First-principles data

Al4RhRu3 in Pmmm by BLYP => density of states within about 0.2 eV of the Fermi level 0.652 states/eV per atom
Pd2Si3 in P63/mmc by rev-vdW-DF2 => density of states within about 0.2 eV of the Fermi level 0.297 states/eV per atom